First-principles data

Task: estimate the r2SCAN+rVV10 with independent particles and G0W0's gap, where absorption reaches 1 per μm result for In<sub>2</sub>Li<sub>2</sub>GeSe<sub>6</sub> in Cc (gap: G0W0, wavelength: 589, thickness: 500) (remark: 0.54 eV above the gap).
Answer: photon energy at which absorption reaches 1 per μm 3.26 eV

Q: What does r2SCAN with independent particles and HSE06's gap, where absorption reaches 1 per μm give for LuMoO<sub>5</sub>H in P2<sub>1</sub>/c (gap: HSE06, wavelength: 589, thickness: 500) (remark: by direct transitions alone, 0.07 eV above the indirect gap)?
A: The photon energy at which absorption reaches 1 per μm is 4.96 eV.

Q: What does r2SCAN with independent particles and HSE06's gap, where absorption reaches 1 per μm give for GaInCs<sub>2</sub>H<sub>4</sub> in P2<sub>1</sub>/m (gap: HSE06, wavelength: 589, thickness: 500) (remark: by direct transitions alone, 0.05 eV above the indirect gap)?
A: The photon energy at which absorption reaches 1 per μm is 1.10 eV.

Task: estimate the r2SCAN with independent particles and HSE06's gap, where absorption reaches 1 per μm result for ZrLu<sub>2</sub>O<sub>3</sub>F<sub>4</sub> in C2 (gap: HSE06, wavelength: 589, thickness: 500) (remark: by direct transitions alone, 0.14 eV above the indirect gap).
Answer: photon energy at which absorption reaches 1 per μm 6.85 eV

Q: What does r2SCAN with independent particles and HSE06's gap, where absorption reaches 1 per μm give for CaRb<sub>2</sub>H<sub>4</sub> in I4/mmm (gap: HSE06, wavelength: 589, thickness: 500)?
A: The photon energy at which absorption reaches 1 per μm is 4.43 eV.

Task: estimate the r2SCAN+rVV10 with independent particles and HSE06's gap, where absorption reaches 1 per μm result for Cs2LaIO6 in Fm-3m (gap: HSE06, wavelength: 589, thickness: 500) (remark: by direct transitions alone, 0.59 eV above the indirect gap).
Answer: photon energy at which absorption reaches 1 per μm 4.60 eV

Task: estimate the r2SCAN+D4 with independent particles and HSE06's gap, where absorption reaches 1 per μm result for ThTeI<sub>2</sub> in C2/m (gap: HSE06, wavelength: 589, thickness: 500) (remark: by direct transitions alone, 0.68 eV above the indirect gap).
Answer: photon energy at which absorption reaches 1 per μm 2.26 eV

Task: estimate the r2SCAN+D4 with independent particles and HSE06's gap, where absorption reaches 1 per μm result for GaRhI6 in F222 (gap: HSE06, wavelength: 589, thickness: 500) (remark: by direct transitions alone, 0.35 eV above the indirect gap).
Answer: photon energy at which absorption reaches 1 per μm 2.06 eV

Task: estimate the r2SCAN+rVV10 with independent particles and HSE06's gap, where absorption reaches 1 per μm result for BiBaO<sub>2</sub>I in Cmcm (gap: HSE06, wavelength: 589, thickness: 500) (remark: by direct transitions alone, 0.46 eV above the indirect gap).
Answer: photon energy at which absorption reaches 1 per μm 4.42 eV

Task: estimate the r2SCAN with independent particles and HSE06's gap, where absorption reaches 1 per μm result for Cs2TlScF6 in I4/m (gap: HSE06, wavelength: 589, thickness: 500) (remark: by direct transitions alone, 0.27 eV above the indirect gap).
Answer: photon energy at which absorption reaches 1 per μm 6.62 eV

Q: What does r2SCAN with independent particles and HSE06's gap, where absorption reaches 1 per μm give for TiMgLu<sub>2</sub>O<sub>6</sub> in P2<sub>1</sub>/c (gap: HSE06, wavelength: 589, thickness: 500) (remark: by direct transitions alone, 0.18 eV above the indirect gap)?
A: The photon energy at which absorption reaches 1 per μm is 5.18 eV.

Task: estimate the r2SCAN+rVV10 with independent particles and HSE06's gap, where absorption reaches 1 per μm result for BiBa<sub>2</sub>H in P4/nmm (gap: HSE06, wavelength: 589, thickness: 500).
Answer: photon energy at which absorption reaches 1 per μm 1.11 eV

Task: estimate the r2SCAN with independent particles and HSE06's gap, where absorption reaches 1 per μm result for Ga<sub>11</sub>Hg<sub>7</sub>Ge<sub>7</sub>P<sub>25</sub> in P1 (gap: HSE06, wavelength: 827, thickness: 500).
Answer: photon energy at which absorption reaches 1 per μm 1.63 eV

Q: What does r2SCAN+U with independent particles and HSE06's gap, where absorption reaches 1 per μm give for Mg2CoO3 in Immm (gap: HSE06, wavelength: 400, thickness: 500) (remark: by direct transitions alone, 0.24 eV above the indirect gap)?
A: The photon energy at which absorption reaches 1 per μm is 4.53 eV.

Q: What does r2SCAN with independent particles and HSE06's gap, where absorption reaches 1 per μm give for TaCsB<sub>2</sub>O<sub>6</sub> in Amm2 (gap: HSE06, wavelength: 589, thickness: 500) (remark: by direct transitions alone, 0.59 eV above the indirect gap)?
A: The photon energy at which absorption reaches 1 per μm is 5.42 eV.

Q: What does r2SCAN with independent particles and HSE06's gap, where absorption reaches 1 per μm give for AgTlS in Cmcm (gap: HSE06, wavelength: 589, thickness: 500) (remark: by direct transitions alone, 0.27 eV above the indirect gap)?
A: The photon energy at which absorption reaches 1 per μm is 1.75 eV.

Task: estimate the r2SCAN+rVV10 with independent particles and G0W0's gap, where absorption reaches 1 per μm result for spinel CdLu<sub>2</sub>Se<sub>4</sub> (gap: G0W0, wavelength: 589, thickness: 500).
Answer: photon energy at which absorption reaches 1 per μm 2.09 eV

Q: What does r2SCAN with independent particles and HSE06's gap, where absorption reaches 1 per μm give for TlLu2AsSe2 in P-3m1 (gap: HSE06, wavelength: 589, thickness: 500) (remark: by direct transitions alone, 1.46 eV above the indirect gap)?
A: The photon energy at which absorption reaches 1 per μm is 2.21 eV.

Task: estimate the r2SCAN+rVV10 with independent particles and HSE06's gap, where absorption reaches 1 per μm result for Hf<sub>7</sub>O<sub>8</sub>N<sub>4</sub> in P1 (gap: HSE06, wavelength: 589, thickness: 500) (remark: by direct transitions alone, 0.12 eV above the indirect gap).
Answer: photon energy at which absorption reaches 1 per μm 4.74 eV

Q: What does r2SCAN+rVV10 with independent particles and HSE06's gap, where absorption reaches 1 per μm give for PdBaF<sub>6</sub> in R-3m (gap: HSE06, wavelength: 589, thickness: 500) (remark: by direct transitions alone, 0.28 eV above the indirect gap)?
A: The photon energy at which absorption reaches 1 per μm is 4.57 eV.

Q: What does r2SCAN+rVV10 with independent particles and HSE06's gap, where absorption reaches 1 per μm give for NaLiBe2As2 in P4/nmm (gap: HSE06, wavelength: 589, thickness: 500)?
A: The photon energy at which absorption reaches 1 per μm is 2.66 eV.

Q: What does r2SCAN with independent particles and G0W0's gap, where absorption reaches 1 per μm give for BaSi<sub>5</sub>PN<sub>9</sub> in Cm (gap: G0W0, wavelength: 589, thickness: 500) (remark: by direct transitions alone, 0.44 eV above the indirect gap)?
A: The photon energy at which absorption reaches 1 per μm is 6.47 eV.

Q: What does r2SCAN+rVV10 with independent particles and HSE06's gap, where absorption reaches 1 per μm give for PdTl<sub>2</sub>I<sub>4</sub>Br<sub>2</sub> in Pc (gap: HSE06, wavelength: 589, thickness: 500) (remark: by direct transitions alone, 0.17 eV above the indirect gap)?
A: The photon energy at which absorption reaches 1 per μm is 1.03 eV.

Q: What does r2SCAN with independent particles and HSE06's gap, where absorption reaches 1 per μm give for hexagonal Na<sub>3</sub>P (gap: HSE06, wavelength: 589, thickness: 500)?
A: The photon energy at which absorption reaches 1 per μm is 1.25 eV.